Relaxed structures from a DFT study of the ligand transfer F* + Hhfac → hfac* + HF, which hands hfac to a top Sn atom (originally bonded to 6 F) on SnF4(001)

They can include metastable forms and reference structures, such as a clean host or a free molecule. Learned potentials proposed many of the starting structures, and made any amorphous part.

A slab (C5F126H2O2Sn30), relaxed in r2SCAN+rVV10 with the first 40 atoms held:
165
Lattice="12.8433 0 0 0.0001 12.8432 0 0 0 30" pbc="T T F"
F 6.421 -0.001 6
F 2.568 1.284 6
F 11.558 2.568 6
F 7.705 3.852 6
F 3.853 5.136 6
F 0 6.421 6
F 8.99 7.705 6
F 5.137 8.99 6
F 1.284 10.274 6
F 10.274 11.558 6
Sn 6.421 -0.001 7.871
F 4.495 0.642 7.851
F 10.916 0.641 7.852
Sn 2.568 1.284 7.872
F 0.641 1.926 7.852
F 7.064 1.926 7.851
Sn 11.558 2.568 7.872
F 3.21 3.21 7.852
F 9.632 3.211 7.852
Sn 7.705 3.852 7.872
F 5.779 4.495 7.852
F 12.201 4.494 7.852
Sn 3.852 5.137 7.872
F 1.926 5.779 7.852
F 8.348 5.779 7.852
Sn -0.001 6.421 7.871
F 4.495 7.063 7.851
F 10.916 7.063 7.852
Sn 8.99 7.705 7.872
F 0.642 8.347 7.852
F 7.063 8.348 7.852
Sn 5.137 8.989 7.872
F 3.21 9.632 7.852
F 9.633 9.632 7.852
Sn 1.284 10.274 7.872
F 5.779 10.916 7.852
F 12.201 10.916 7.852
Sn 10.274 11.558 7.872
F 1.927 12.2 7.852
F 8.348 12.2 7.852
F 0.001 -0.001 9.823
F 6.421 0 9.761
F 2.569 1.284 9.761
F 8.993 1.282 9.818
F 5.133 2.569 9.812
F 11.559 2.567 9.761
F 1.289 3.849 9.812
F 7.706 3.851 9.761
F 3.853 5.137 9.761
F 10.271 5.137 9.815
F -0.001 6.42 9.761
F 6.426 6.42 9.813
F 2.564 7.708 9.808
F 8.991 7.707 9.761
F 5.137 8.991 9.761
F 11.562 8.988 9.813
F 1.283 10.274 9.761
F 7.706 10.276 9.816
F 3.852 11.56 9.818
F 10.275 11.557 9.761
F 4.495 0.642 11.708
F 10.916 0.642 11.71
Sn 8.991 1.283 11.708
F 0.644 1.925 11.711
F 7.065 1.923 11.698
Sn 5.139 2.568 11.701
F 3.211 3.207 11.718
F 9.634 3.209 11.708
Sn 1.284 3.852 11.702
F 5.785 4.493 11.702
F 12.197 4.483 11.694
Sn 10.275 5.136 11.705
F 1.927 5.779 11.697
F 8.348 5.777 11.709
Sn 6.422 6.421 11.703
F 4.5 7.072 11.689
F 10.911 7.064 11.703
Sn 2.57 7.705 11.698
F 0.643 8.35 11.713
F 7.066 8.347 11.703
Sn 11.558 8.99 11.702
F 3.209 9.633 11.704
F 9.633 9.635 11.704
Sn 7.706 10.274 11.706
F 5.78 10.916 11.705
F 12.199 10.916 11.707
Sn 3.853 11.559 11.708
F 1.927 12.201 11.709
F 8.351 12.199 11.71
Sn 0.001 12.842 11.713
F 12.826 0.002 13.601
F 8.987 1.283 13.599
F 5.157 2.565 13.591
F 1.276 3.856 13.59
F 10.271 5.134 13.595
F 3.878 5.185 13.616
F 6.426 6.424 13.594
F 12.826 6.384 13.617
F 2.579 7.706 13.587
F 5.145 8.974 13.648
F 11.547 8.992 13.592
F 7.705 10.274 13.597
F 3.871 11.55 13.598
F 6.429 0.004 13.652
F 2.561 1.242 13.672
F 11.557 2.571 13.671
F 7.715 3.837 13.655
F 8.979 7.715 13.653
F 1.29 10.312 13.655
F 10.272 11.559 13.673
F 3.22 3.219 15.416
F 0.634 8.343 15.434
Sn 7.708 3.85 15.543
F 5.785 4.498 15.547
Sn 3.853 5.13 15.505
F 1.931 5.785 15.529
Sn 0.003 6.425 15.507
F 10.914 7.053 15.546
Sn 8.991 7.705 15.542
Sn 5.134 8.987 15.537
F 3.214 9.637 15.549
Sn 1.289 10.272 15.546
Sn 6.42 12.838 15.54
F 4.496 0.636 15.574
F 10.903 0.647 15.585
Sn 2.575 1.284 15.564
F 0.639 1.901 15.574
F 7.065 1.918 15.591
Sn 11.566 2.567 15.56
F 9.637 3.213 15.583
F 12.212 4.494 15.583
F 8.346 5.778 15.558
F 4.498 7.062 15.593
F 7.06 8.346 15.587
F 9.635 9.632 15.577
F 5.789 10.909 15.554
F 12.212 10.932 15.587
Sn 10.28 11.56 15.562
F 1.919 12.203 15.558
F 8.346 12.2 15.587
F 2.645 1.596 17.411
F 11.568 2.569 17.432
F 7.696 3.861 17.416
F 3.831 5.081 17.378
F 0.025 6.475 17.379
F 9.002 7.692 17.414
F 5.115 9.032 17.412
F 1.22 10.016 17.403
F 10.277 11.553 17.434
F 6.387 12.806 17.416
F 0.678 12.625 17.869
O 3.279 11.828 18.023
H 4.813 11.333 18.65
C 2.649 11.917 19.082
C 1.183 12.424 19.097
O 5.312 11.097 19.477
F 0.395 11.545 19.725
F 1.118 0.741 19.761
C 3.176 11.606 20.369
C 4.478 11.217 20.473
H 2.562 11.686 21.252
F 5.628 9.648 21.783
C 5.13 10.887 21.804
F 6.133 11.737 22.049
F 4.253 10.971 22.81

A slab (C5F126H2O2Sn30), relaxed in r2SCAN+rVV10 with the first 40 atoms held:
165
Lattice="12.8433 0 0 0.0001 12.8432 0 0 0 30" pbc="T T F"
F 6.421 -0.001 6
F 2.568 1.284 6
F 11.558 2.568 6
F 7.705 3.852 6
F 3.853 5.136 6
F 0 6.421 6
F 8.99 7.705 6
F 5.137 8.99 6
F 1.284 10.274 6
F 10.274 11.558 6
Sn 6.421 -0.001 7.871
F 4.495 0.642 7.851
F 10.916 0.641 7.852
Sn 2.568 1.284 7.872
F 0.641 1.926 7.852
F 7.064 1.926 7.851
Sn 11.558 2.568 7.872
F 3.21 3.21 7.852
F 9.632 3.211 7.852
Sn 7.705 3.852 7.872
F 5.779 4.495 7.852
F 12.201 4.494 7.852
Sn 3.852 5.137 7.872
F 1.926 5.779 7.852
F 8.348 5.779 7.852
Sn -0.001 6.421 7.871
F 4.495 7.063 7.851
F 10.916 7.063 7.852
Sn 8.99 7.705 7.872
F 0.642 8.347 7.852
F 7.063 8.348 7.852
Sn 5.137 8.989 7.872
F 3.21 9.632 7.852
F 9.633 9.632 7.852
Sn 1.284 10.274 7.872
F 5.779 10.916 7.852
F 12.201 10.916 7.852
Sn 10.274 11.558 7.872
F 1.927 12.2 7.852
F 8.348 12.2 7.852
F 12.84 -0.001 9.825
F 2.568 1.283 9.761
F 8.992 1.284 9.824
F 5.134 2.566 9.819
F 11.558 2.569 9.761
F 1.284 3.852 9.816
F 7.706 3.853 9.761
F 3.852 5.136 9.761
F 10.274 5.135 9.806
F 6.423 6.421 9.81
F 12.842 6.419 9.761
F 2.566 7.704 9.814
F 8.99 7.705 9.762
F 5.136 8.99 9.761
F 11.558 8.991 9.814
F 1.283 10.275 9.761
F 7.704 10.273 9.809
F 3.852 11.559 9.81
F 10.273 11.557 9.761
F 6.42 12.841 9.761
Sn 12.841 0 11.715
F 4.491 0.642 11.71
F 10.914 0.638 11.711
Sn 8.988 1.282 11.715
F 0.641 1.925 11.707
F 7.063 1.925 11.698
Sn 5.137 2.567 11.71
F 3.211 3.21 11.71
F 9.633 3.208 11.711
Sn 1.284 3.851 11.706
F 5.775 4.494 11.702
F 12.198 4.488 11.708
Sn 10.274 5.136 11.695
F 1.931 5.776 11.706
F 8.343 5.767 11.704
Sn 6.419 6.42 11.7
F 4.491 7.055 11.698
F 10.917 7.062 11.698
Sn 2.567 7.704 11.704
F 7.061 8.347 11.699
F 0.643 8.351 11.7
Sn 11.558 8.989 11.703
F 3.209 9.632 11.701
F 9.636 9.645 11.705
Sn 7.705 10.273 11.699
F 5.78 10.922 11.706
F 12.195 10.918 11.712
Sn 3.85 11.558 11.699
F 1.925 12.201 11.707
F 8.351 12.198 11.705
F 6.454 0.049 13.643
F 8.984 1.284 13.606
F 5.133 2.567 13.6
F 1.284 3.851 13.596
F 10.271 5.128 13.584
F 0.012 6.435 13.627
F 6.417 6.412 13.59
F 2.57 7.702 13.594
F 8.989 7.716 13.608
F 5.125 8.961 13.627
F 11.558 8.992 13.592
F 7.702 10.282 13.588
F 3.856 11.561 13.589
F 0.004 12.841 13.605
F 2.548 1.293 13.664
F 11.561 2.515 13.663
F 7.665 3.802 13.652
F 3.867 5.132 13.672
F 1.282 10.273 13.65
F 10.274 11.604 13.697
F 4.497 0.651 15.534
F 9.62 3.183 15.521
Sn 7.71 3.856 15.539
F 12.2 4.496 15.491
F 8.347 5.782 15.469
Sn 12.841 6.418 15.517
F 10.916 7.065 15.523
Sn 8.989 7.706 15.499
F 7.06 8.341 15.535
Sn 5.136 8.99 15.517
F 3.209 9.626 15.546
F 9.615 9.63 15.517
Sn 1.281 10.272 15.54
F 5.784 10.912 15.47
Sn 6.419 12.838 15.53
Sn 2.565 1.282 15.553
F 0.634 1.921 15.611
Sn 11.553 2.568 15.551
F 3.201 3.211 15.578
F 5.781 4.481 15.607
Sn 3.853 5.135 15.561
F 1.927 5.784 15.559
F 4.502 7.061 15.583
F 0.639 8.345 15.56
F 12.203 10.921 15.567
Sn 10.27 11.559 15.587
F 1.932 12.196 15.564
F 8.346 12.218 15.602
F 10.935 0.636 15.675
F 7.042 1.932 15.685
F 2.592 1.264 17.424
F 11.534 2.723 17.417
F 7.822 3.995 17.405
F 3.839 5.14 17.432
F 12.817 6.399 17.389
F 8.986 7.675 17.371
F 5.157 9.039 17.388
F 1.295 10.264 17.412
F 10.27 11.41 17.448
F 6.32 12.718 17.399
O 8.713 1.179 18.349
H 7.049 1.589 18.434
O 6.365 2.151 18.89
F 11.195 0.612 19.129
C 9.08 1.685 19.413
C 6.97 2.722 19.9
F 5.669 4.664 19.882
C 10.491 1.37 19.958
C 8.274 2.532 20.235
F 11.169 2.502 20.201
C 6.044 3.646 20.668
F 10.368 0.713 21.127
F 4.944 2.996 21.06
H 8.688 3.008 21.11
F 6.645 4.151 21.75

A slab (C5F125HO2Sn30), relaxed in r2SCAN+rVV10 with the first 40 atoms held:
163
Lattice="12.8433 0 0 0.0001 12.8432 0 0 0 30" pbc="T T F"
F 6.421 -0.001 6
F 2.568 1.284 6
F 11.558 2.568 6
F 7.705 3.852 6
F 3.853 5.136 6
F 0 6.421 6
F 8.99 7.705 6
F 5.137 8.99 6
F 1.284 10.274 6
F 10.274 11.558 6
Sn 6.421 -0.001 7.871
F 4.495 0.642 7.851
F 10.916 0.641 7.852
Sn 2.568 1.284 7.872
F 0.641 1.926 7.852
F 7.064 1.926 7.851
Sn 11.558 2.568 7.872
F 3.21 3.21 7.852
F 9.632 3.211 7.852
Sn 7.705 3.852 7.872
F 5.779 4.495 7.852
F 12.201 4.494 7.852
Sn 3.852 5.137 7.872
F 1.926 5.779 7.852
F 8.348 5.779 7.852
Sn -0.001 6.421 7.871
F 4.495 7.063 7.851
F 10.916 7.063 7.852
Sn 8.99 7.705 7.872
F 0.642 8.347 7.852
F 7.063 8.348 7.852
Sn 5.137 8.989 7.872
F 3.21 9.632 7.852
F 9.633 9.632 7.852
Sn 1.284 10.274 7.872
F 5.779 10.916 7.852
F 12.201 10.916 7.852
Sn 10.274 11.558 7.872
F 1.927 12.2 7.852
F 8.348 12.2 7.852
F 0.001 -0.001 9.797
F 6.422 0 9.762
F 2.574 1.283 9.761
F 8.972 1.277 9.802
F 5.146 2.551 9.843
F 11.555 2.569 9.761
F 7.705 3.849 9.762
F 1.289 3.852 9.814
F 3.854 5.132 9.761
F 10.279 5.148 9.8
F 0 6.421 9.761
F 6.421 6.423 9.82
F 2.565 7.695 9.807
F 8.988 7.71 9.761
F 5.136 8.992 9.761
F 11.556 8.99 9.815
F 1.288 10.273 9.761
F 7.694 10.289 9.845
F 3.872 11.565 9.815
F 10.268 11.558 9.761
Sn 0.001 -0.001 11.688
F 10.921 0.633 11.669
Sn 8.997 1.288 11.69
F 0.645 1.925 11.69
F 7.064 1.906 11.747
Sn 5.142 2.563 11.733
F 3.215 3.208 11.711
F 9.634 3.22 11.673
Sn 1.287 3.849 11.704
F 5.78 4.493 11.705
F 12.205 4.499 11.697
Sn 10.277 5.142 11.69
F 1.931 5.774 11.706
F 8.353 5.794 11.696
Sn 6.421 6.421 11.71
F 4.492 7.054 11.703
F 10.913 7.068 11.702
Sn 2.566 7.701 11.696
F 0.639 8.346 11.703
F 7.058 8.351 11.713
Sn 11.556 8.994 11.705
F 3.207 9.623 11.683
F 9.627 9.629 11.706
Sn 7.702 10.279 11.735
F 12.205 10.914 11.69
Sn 3.847 11.555 11.703
F 1.922 12.206 11.676
F 8.336 12.21 11.747
F 4.505 0.633 11.752
F 5.778 10.931 11.754
F 9.096 1.332 13.569
F 5.131 2.589 13.624
F 11.622 2.573 13.628
F 1.295 3.861 13.595
F 7.691 3.901 13.608
F 10.276 5.14 13.58
F 6.424 6.42 13.602
F 12.839 6.423 13.636
F 2.563 7.703 13.587
F 5.139 8.95 13.64
F 11.545 8.981 13.596
F 7.721 10.255 13.625
F 3.747 11.51 13.583
F 10.312 11.51 13.629
F 12.841 12.841 13.578
F 2.533 1.314 13.65
F 3.88 5.133 13.659
F 8.972 7.708 13.662
F 1.224 10.273 13.654
F 6.404 12.831 13.857
F 7.239 1.878 15.422
F 8.415 12.373 15.435
F 4.422 0.469 15.472
F 10.994 0.621 15.535
Sn 2.584 1.275 15.539
Sn 11.576 2.564 15.515
F 9.67 3.261 15.504
Sn 7.716 3.825 15.496
Sn 3.861 5.141 15.545
F 1.929 5.785 15.531
Sn 12.842 6.42 15.525
F 10.91 7.056 15.544
Sn 8.978 7.695 15.548
Sn 5.123 9.009 15.529
Sn 1.261 10.277 15.541
F 5.596 10.958 15.463
Sn 10.251 11.569 15.516
F 0.671 1.958 15.621
F 3.244 3.203 15.599
F 5.784 4.465 15.625
F 12.219 4.49 15.562
F 8.312 5.764 15.579
F 4.529 7.064 15.58
F 0.616 8.352 15.571
F 7.064 8.378 15.609
F 3.168 9.58 15.553
F 9.605 9.637 15.624
F 12.159 10.886 15.636
F 1.844 12.22 15.571
Sn 6.413 12.838 15.767
O 5.828 1.224 17.367
F 2.646 1.251 17.417
F 11.506 2.558 17.389
F 7.745 3.709 17.378
F 3.79 5.214 17.414
F 0 6.414 17.399
F 9.021 7.601 17.417
F 5.127 9.058 17.408
F 1.298 10.28 17.416
O 7.018 11.622 17.367
F 10.154 11.654 17.397
C 6.284 1.267 18.552
C 7.332 11.955 18.553
F 5.202 3.374 18.657
F 8.349 9.815 18.651
C 7.092 0.327 19.169
C 5.764 2.44 19.402
C 7.926 10.817 19.401
F 6.763 2.973 20.11
F 8.936 11.273 20.147
H 7.417 0.485 20.186
F 6.97 10.363 20.226
F 4.849 1.965 20.262

A slab (C5F126H2O2Sn30), relaxed in r2SCAN+rVV10 with the first 40 atoms held:
165
Lattice="12.8433 0 0 0.0001 12.8432 0 0 0 30" pbc="T T F"
F 6.421 -0.001 6
F 2.568 1.284 6
F 11.558 2.568 6
F 7.705 3.852 6
F 3.853 5.136 6
F 0 6.421 6
F 8.99 7.705 6
F 5.137 8.99 6
F 1.284 10.274 6
F 10.274 11.558 6
Sn 6.421 -0.001 7.871
F 4.495 0.642 7.851
F 10.916 0.641 7.852
Sn 2.568 1.284 7.872
F 0.641 1.926 7.852
F 7.064 1.926 7.851
Sn 11.558 2.568 7.872
F 3.21 3.21 7.852
F 9.632 3.211 7.852
Sn 7.705 3.852 7.872
F 5.779 4.495 7.852
F 12.201 4.494 7.852
Sn 3.852 5.137 7.872
F 1.926 5.779 7.852
F 8.348 5.779 7.852
Sn -0.001 6.421 7.871
F 4.495 7.063 7.851
F 10.916 7.063 7.852
Sn 8.99 7.705 7.872
F 0.642 8.347 7.852
F 7.063 8.348 7.852
Sn 5.137 8.989 7.872
F 3.21 9.632 7.852
F 9.633 9.632 7.852
Sn 1.284 10.274 7.872
F 5.779 10.916 7.852
F 12.201 10.916 7.852
Sn 10.274 11.558 7.872
F 1.927 12.2 7.852
F 8.348 12.2 7.852
F 0 0 9.817
F 6.42 -0.001 9.761
F 2.568 1.282 9.762
F 8.99 1.282 9.818
F 5.137 2.567 9.809
F 11.559 2.567 9.761
F 1.281 3.851 9.82
F 7.705 3.853 9.762
F 3.853 5.138 9.761
F 10.277 5.138 9.814
F -0.001 6.421 9.761
F 6.421 6.422 9.804
F 2.569 7.707 9.814
F 8.99 7.705 9.762
F 5.137 8.99 9.762
F 11.557 8.99 9.818
F 1.283 10.275 9.762
F 7.708 10.275 9.818
F 3.85 11.558 9.813
F 10.275 11.559 9.761
Sn 12.842 0 11.706
F 4.495 0.641 11.704
F 10.915 0.64 11.71
Sn 8.989 1.284 11.708
F 0.636 1.928 11.71
F 7.061 1.92 11.699
Sn 5.136 2.568 11.698
F 3.21 3.209 11.698
F 9.64 3.208 11.699
Sn 1.284 3.853 11.711
F 5.776 4.496 11.699
F 12.202 4.496 11.711
Sn 10.275 5.136 11.703
F 1.922 5.78 11.701
F 8.349 5.782 11.699
Sn 6.422 6.422 11.693
F 4.495 7.062 11.704
F 10.921 7.061 11.709
Sn 2.567 7.705 11.704
F 0.64 8.343 11.705
F 7.064 8.348 11.702
Sn 11.558 8.99 11.708
F 3.21 9.632 11.705
F 9.633 9.635 11.708
Sn 7.706 10.275 11.708
F 5.781 10.921 11.702
F 12.197 10.918 11.709
Sn 3.853 11.558 11.702
F 1.926 12.203 11.711
F 8.349 12.201 11.708
F 12.839 0.001 13.596
F 2.571 1.318 13.647
F 8.987 1.287 13.598
F 5.14 2.569 13.588
F 7.727 3.831 13.605
F 1.284 3.855 13.601
F 3.814 5.118 13.638
F 10.273 5.137 13.594
F 6.421 6.416 13.583
F 2.57 7.7 13.594
F 8.998 7.72 13.644
F 5.144 9.007 13.639
F 11.559 8.988 13.598
F 1.276 10.252 13.638
F 7.703 10.276 13.598
F 3.856 11.563 13.592
F 11.546 2.573 13.668
F 0.018 6.415 13.672
F 10.259 11.561 13.668
F 6.434 12.842 13.664
F 4.496 0.658 15.542
Sn 2.562 1.281 15.536
Sn 7.706 3.856 15.493
F 5.779 4.481 15.474
Sn 3.859 5.135 15.527
F 8.354 5.777 15.508
F 4.49 7.066 15.511
Sn 8.992 7.704 15.533
F 7.063 8.344 15.548
Sn 5.138 8.99 15.528
F 3.213 9.635 15.549
Sn 1.283 10.274 15.528
F 1.921 12.196 15.497
Sn 6.417 0.004 15.554
F 10.914 0.642 15.572
F 0.641 1.937 15.56
F 7.072 1.931 15.571
Sn 11.556 2.569 15.557
F 3.209 3.212 15.621
F 9.623 3.211 15.584
F 12.193 4.498 15.574
F 1.934 5.767 15.614
Sn 0.004 6.419 15.561
F 10.922 7.07 15.561
F 0.654 8.343 15.575
F 9.624 9.632 15.577
F 5.78 10.918 15.578
F 12.197 10.908 15.553
Sn 10.272 11.559 15.557
F 8.342 12.204 15.6
F 6.372 0.024 17.426
F 2.539 1.188 17.401
F 11.562 2.57 17.427
F 7.645 3.927 17.365
F 3.987 5.174 17.397
F 12.836 6.427 17.432
F 8.972 7.672 17.404
F 5.131 8.96 17.4
F 1.295 10.299 17.399
F 10.291 11.55 17.427
F 2.385 3.517 18.969
H 5.548 1.694 19.428
O 4.57 1.965 19.461
O 7.069 2.085 19.609
F 9.31 3.512 19.705
C 4.573 3.223 19.813
F 8.146 5.339 19.801
C 6.953 3.276 19.913
C 3.176 3.787 20.014
C 5.703 3.954 20.039
C 8.232 4.073 20.239
F 3.205 5.109 20.194
H 5.647 4.995 20.309
F 2.621 3.229 21.099
F 8.391 4.115 21.575

A slab (C5F126H2O2Sn30), relaxed in r2SCAN+rVV10 with the first 40 atoms held:
165
Lattice="12.8433 0 0 0.0001 12.8432 0 0 0 30" pbc="T T F"
F 6.421 -0.001 6
F 2.568 1.284 6
F 11.558 2.568 6
F 7.705 3.852 6
F 3.853 5.136 6
F 0 6.421 6
F 8.99 7.705 6
F 5.137 8.99 6
F 1.284 10.274 6
F 10.274 11.558 6
Sn 6.421 -0.001 7.871
F 4.495 0.642 7.851
F 10.916 0.641 7.852
Sn 2.568 1.284 7.872
F 0.641 1.926 7.852
F 7.064 1.926 7.851
Sn 11.558 2.568 7.872
F 3.21 3.21 7.852
F 9.632 3.211 7.852
Sn 7.705 3.852 7.872
F 5.779 4.495 7.852
F 12.201 4.494 7.852
Sn 3.852 5.137 7.872
F 1.926 5.779 7.852
F 8.348 5.779 7.852
Sn -0.001 6.421 7.871
F 4.495 7.063 7.851
F 10.916 7.063 7.852
Sn 8.99 7.705 7.872
F 0.642 8.347 7.852
F 7.063 8.348 7.852
Sn 5.137 8.989 7.872
F 3.21 9.632 7.852
F 9.633 9.632 7.852
Sn 1.284 10.274 7.872
F 5.779 10.916 7.852
F 12.201 10.916 7.852
Sn 10.274 11.558 7.872
F 1.927 12.2 7.852
F 8.348 12.2 7.852
F 0.006 0.001 9.816
F 6.419 0 9.761
F 2.567 1.282 9.761
F 8.989 1.285 9.816
F 5.135 2.568 9.819
F 11.56 2.567 9.761
F 1.284 3.847 9.821
F 7.705 3.853 9.761
F 3.853 5.137 9.761
F 10.275 5.136 9.816
F 0 6.419 9.761
F 6.42 6.421 9.806
F 2.572 7.706 9.808
F 8.99 7.704 9.761
F 5.138 8.99 9.761
F 11.555 8.99 9.816
F 1.283 10.275 9.762
F 7.712 10.273 9.814
F 3.845 11.561 9.812
F 10.275 11.56 9.761
Sn -0.001 0 11.705
F 4.492 0.642 11.708
F 10.915 0.645 11.703
Sn 8.99 1.285 11.706
F 0.644 1.926 11.72
F 7.062 1.921 11.703
Sn 5.136 2.568 11.71
F 3.209 3.206 11.709
F 9.634 3.21 11.705
Sn 1.285 3.853 11.711
F 5.781 4.495 11.705
F 12.201 4.496 11.708
Sn 10.275 5.137 11.706
F 1.925 5.78 11.697
F 8.349 5.78 11.701
Sn 6.423 6.421 11.696
F 4.496 7.063 11.707
F 10.919 7.062 11.708
Sn 2.567 7.705 11.698
F 0.637 8.334 11.693
F 7.069 8.346 11.701
Sn 11.559 8.99 11.707
F 3.211 9.631 11.699
F 9.633 9.633 11.708
Sn 7.707 10.275 11.704
F 5.785 10.925 11.689
F 12.196 10.918 11.703
Sn 3.855 11.558 11.701
F 1.928 12.206 11.726
F 8.346 12.202 11.707
F 12.821 0.001 13.594
F 8.985 1.282 13.597
F 5.159 2.565 13.599
F 7.726 3.84 13.637
F 1.271 3.871 13.6
F 3.83 5.106 13.633
F 10.273 5.141 13.597
F 6.43 6.417 13.585
F 2.568 7.698 13.588
F 5.164 9.025 13.623
F 11.553 8.987 13.597
F 1.257 10.215 13.612
F 7.704 10.28 13.594
F 3.875 11.547 13.589
F 6.41 -0.001 13.666
F 2.603 1.329 13.698
F 11.539 2.579 13.665
F 0.009 6.429 13.674
F 9 7.711 13.653
F 10.259 11.561 13.656
F 4.497 7.066 15.447
F 1.928 12.183 15.384
F 0.652 1.97 15.547
Sn 7.706 3.855 15.525
F 5.777 4.482 15.516
Sn 3.859 5.133 15.522
F 8.353 5.778 15.544
Sn 8.994 7.706 15.542
Sn 5.137 8.986 15.512
F 3.213 9.628 15.526
Sn 1.287 10.281 15.502
Sn 10.274 11.563 15.544
Sn 6.415 0.003 15.554
F 4.488 0.632 15.614
F 10.921 0.645 15.568
Sn 2.565 1.278 15.591
F 7.069 1.927 15.579
Sn 11.563 2.574 15.554
F 3.21 3.209 15.568
F 9.627 3.206 15.597
F 12.18 4.508 15.579
F 1.934 5.762 15.592
Sn 0.008 6.424 15.563
F 10.925 7.077 15.582
F 0.656 8.348 15.594
F 7.067 8.351 15.553
F 9.624 9.636 15.579
F 5.784 10.918 15.605
F 12.194 10.905 15.55
F 8.341 12.205 15.581
F 6.428 0.041 17.432
F 2.331 0.935 17.416
F 11.574 2.562 17.426
F 7.656 3.891 17.399
F 3.982 5.32 17.387
F 0.012 6.415 17.435
F 8.973 7.682 17.414
F 5.113 8.936 17.384
F 1.318 10.34 17.373
F 10.277 11.565 17.416
F 1.945 3.596 17.873
O 4.452 2.516 18.015
H 6.013 2.027 18.629
C 4.018 3.102 19.013
C 2.524 3.514 19.084
O 6.637 2.131 19.393
F 2.372 4.694 19.689
F 1.857 2.595 19.792
C 4.782 3.383 20.182
C 6.047 2.884 20.279
H 4.369 3.97 20.986
F 8.037 3.814 21.087
C 6.94 3.156 21.477
F 7.321 2.008 22.046
F 6.312 3.894 22.397

A slab (C5F126H2O2Sn30), relaxed in r2SCAN+rVV10 with the first 40 atoms held:
165
Lattice="12.8433 0 0 0.0001 12.8432 0 0 0 30" pbc="T T F"
F 6.421 -0.001 6
F 2.568 1.284 6
F 11.558 2.568 6
F 7.705 3.852 6
F 3.853 5.136 6
F 0 6.421 6
F 8.99 7.705 6
F 5.137 8.99 6
F 1.284 10.274 6
F 10.274 11.558 6
Sn 6.421 -0.001 7.871
F 4.495 0.642 7.851
F 10.916 0.641 7.852
Sn 2.568 1.284 7.872
F 0.641 1.926 7.852
F 7.064 1.926 7.851
Sn 11.558 2.568 7.872
F 3.21 3.21 7.852
F 9.632 3.211 7.852
Sn 7.705 3.852 7.872
F 5.779 4.495 7.852
F 12.201 4.494 7.852
Sn 3.852 5.137 7.872
F 1.926 5.779 7.852
F 8.348 5.779 7.852
Sn -0.001 6.421 7.871
F 4.495 7.063 7.851
F 10.916 7.063 7.852
Sn 8.99 7.705 7.872
F 0.642 8.347 7.852
F 7.063 8.348 7.852
Sn 5.137 8.989 7.872
F 3.21 9.632 7.852
F 9.633 9.632 7.852
Sn 1.284 10.274 7.872
F 5.779 10.916 7.852
F 12.201 10.916 7.852
Sn 10.274 11.558 7.872
F 1.927 12.2 7.852
F 8.348 12.2 7.852
F 0.001 0.004 9.813
F 6.42 -0.001 9.761
F 2.57 1.283 9.761
F 8.988 1.284 9.817
F 5.139 2.571 9.818
F 11.557 2.569 9.761
F 1.284 3.849 9.816
F 7.706 3.853 9.761
F 3.853 5.138 9.761
F 10.277 5.138 9.812
F 0.001 6.421 9.761
F 6.42 6.422 9.823
F 2.574 7.711 9.813
F 8.99 7.705 9.761
F 5.136 8.99 9.761
F 11.557 8.986 9.806
F 1.284 10.274 9.762
F 7.703 10.273 9.82
F 3.851 11.552 9.813
F 10.273 11.558 9.761
Sn -0.001 0 11.703
F 4.499 0.643 11.698
F 10.917 0.646 11.702
Sn 8.99 1.283 11.707
F 0.643 1.926 11.709
F 7.065 1.928 11.712
Sn 5.138 2.569 11.709
F 3.212 3.21 11.708
F 9.629 3.21 11.705
Sn 1.285 3.852 11.706
F 5.778 4.494 11.711
F 12.199 4.488 11.704
Sn 10.274 5.136 11.702
F 1.936 5.774 11.694
F 8.348 5.774 11.703
Sn 6.422 6.421 11.713
F 4.497 7.067 11.716
F 10.915 7.063 11.708
Sn 2.569 7.705 11.702
F 0.641 8.347 11.696
F 7.06 8.349 11.71
Sn 11.559 8.991 11.695
F 3.217 9.631 11.722
F 9.631 9.631 11.703
Sn 7.704 10.273 11.71
F 5.778 10.915 11.71
F 12.19 10.921 11.689
Sn 3.853 11.56 11.703
F 1.927 12.207 11.701
F 8.346 12.202 11.705
F 12.839 0.005 13.593
F 8.99 1.282 13.598
F 5.14 2.562 13.599
F 1.285 3.849 13.596
F 10.271 5.127 13.591
F 0.03 6.399 13.619
F 6.426 6.4 13.602
F 2.562 7.693 13.591
F 8.951 7.702 13.64
F 11.554 8.996 13.584
F 1.233 10.3 13.606
F 7.717 10.292 13.599
F 3.856 11.584 13.591
F 10.286 11.575 13.644
F 2.584 1.295 13.656
F 11.55 2.557 13.658
F 7.708 3.852 13.675
F 3.849 5.128 13.67
F 5.188 8.988 13.693
F 6.421 12.84 13.659
F 10.916 7.051 15.445
F 3.201 9.645 15.396
Sn 2.572 1.285 15.545
Sn 11.56 2.568 15.547
Sn 12.84 6.424 15.508
Sn 8.99 7.71 15.53
F 0.632 8.351 15.521
F 9.626 9.634 15.525
Sn 1.292 10.273 15.496
Sn 10.28 11.553 15.532
F 1.922 12.206 15.544
Sn 6.427 12.838 15.547
F 4.506 0.645 15.593
F 10.915 0.637 15.592
F 0.643 1.923 15.563
F 7.068 1.921 15.588
F 3.207 3.213 15.587
F 9.634 3.215 15.579
Sn 7.705 3.856 15.563
F 5.774 4.476 15.586
F 12.21 4.491 15.553
Sn 3.854 5.142 15.559
F 1.927 5.79 15.582
F 8.336 5.791 15.595
F 4.53 7.052 15.563
F 7.062 8.343 15.563
Sn 5.134 8.994 15.586
F 5.775 10.918 15.599
F 12.205 10.918 15.576
F 8.356 12.206 15.568
F 2.563 1.269 17.417
F 11.568 2.575 17.419
F 7.711 3.855 17.436
F 3.852 5.146 17.432
F 12.791 6.452 17.38
F 9.223 7.687 17.393
F 4.75 9.034 17.418
F 1.336 10.25 17.369
F 10.252 11.512 17.408
F 6.461 12.818 17.425
F 6.622 7.113 17.876
O 7.309 9.753 18.009
H 7.804 11.31 18.636
C 7.433 9.076 19.035
C 6.892 7.623 19.09
O 8.181 11.767 19.432
F 7.762 6.808 19.691
F 5.755 7.611 19.798
C 7.996 9.549 20.255
C 8.332 10.866 20.363
H 8.135 8.886 21.094
F 10.04 12.112 21.381
C 8.904 11.459 21.639
F 8.034 12.326 22.173
F 9.159 10.51 22.545
